First-principles data

Q: What does HISS give for an O vacancy near the interface of amorphous ZrO2 on amorphous Al2O3 (1.8 Å into the amorphous ZrO2 from interface 1) (remark: one site in one model; shallow levels aren't counted; a lower structure may be missing)?
A: The stable charge state at the a-ZrO2 VBM is 2 e and the equilibrium charge state at EF = EC in a-ZrO2 is 0.00 e.